Simulation summary

PET-OMat-S (machine-learned potential) run on AlLaO3 [Imma], Al-site Ge (Ge_Al), 1 in 8 finished: substitutional energy = 4.62 eV
PBEsol run on As2Co2Cs [I4/mmm], Co-site Ni (Ni_Co), 1 in 10 finished: substitutional energy = 0.26 eV
MACE-MPA-0 (machine-learned potential) run on thortveitite-type As2Mg2O7, As-site Si (Si_As), 1 in 6 finished: substitutional energy = -3.67 eV
MACE-MPA-0+D3(BJ) (machine-learned potential) run on Al6As3NP2 [P31m], Al-site Er (Er_Al) (site 1 of 3), 1 in 18 finished: substitutional energy = -0.56 eV
PBE+D3 run on AlGaNP [P3m1], Ga-site Pb (Pb_Ga), 1 in 9 (remark: doubtful: it includes the strain energy of another functional's geometry) finished: substitutional energy = 3.57 eV
PBE run on RuNiAgAl2 [I4mm], Ir substituting for Ru, 1 in 5 finished: substitutional energy = -0.80 eV
LDA run on Ge2SbScTe5 [P3m1], Ge-site Bi (Bi_Ge) (site 2 of 2), 1 in 8 (remark: doubtful: it includes the strain energy of another functional's geometry) finished: substitutional energy = 0.59 eV
MACE-MPA-0 (machine-learned potential) run on AlLaSi [I41md], Si-site Zn (Zn_Si), 1 in 10 finished: substitutional energy = 0.62 eV
LDA run on Si2Sn [P-3m1], Si-site As (As_Si) (next to 1 Si and 3 Sn), 1 in 16 (remark: doubtful) finished: substitutional energy = 0.06 eV
r2SCAN run on AsCa2Cl [P3m1], Cl-site Se (Se_Cl), 1 in 9 finished: substitutional energy = 1.82 eV
PBE run on CaCdF4 [P4/mmm], Cd-site Y (Y_Cd), 1 in 4 finished: substitutional energy = -5.40 eV
SevenNet-0 (machine-learned potential) run on monoclinic ZrO2 [P21/c], Si substituting for Zr, 1 in 8 finished: substitutional energy = 3.72 eV
rVV10 run on θ-Al2Cu [I4/mcm], Cu-site Li (Li_Cu), 1 in 8 (remark: doubtful: it includes the strain energy of another functional's geometry) finished: substitutional energy = 0.43 eV
rev-vdW-DF2 run on CaPtSi3 [I4mm], Ca-site Ba (Ba_Ca), 1 in 5 (remark: doubtful: it includes the strain energy of another functional's geometry) finished: substitutional energy = 0.15 eV
r2SCAN run on Al2InN4Sc [I-4], In-site Pb (Pb_In), 1 in 4 finished: substitutional energy = 2.57 eV
PET-MAD-S 1.6 (machine-learned potential) run on Y2C2IBr, Se substituting for Br in a sheet, 1 in 4 finished: substitutional energy = 0.89 eV